First-principles data

Formula; Space group; Functional; Atomic volume [Å³ per atom]
ZrPtPdZn; F-43m; GGA-PBEsol; 16.1